First-principles data

Q: What does r2SCAN+rVV10 give for the 2D heterostructure CH/MoSe2?
A: The binding energy per unit area is 15.3 meV Å⁻², the interlayer distance is 2.84 Å and the interface dipole is -0.0953 eV.

Task: estimate the r2SCAN+rVV10 result for the 2D heterostructure BiOCl/PtSeTe.
Answer: binding energy per unit area 12.4 meV Å⁻², interlayer distance 3.59 Å and interface dipole -0.000442 eV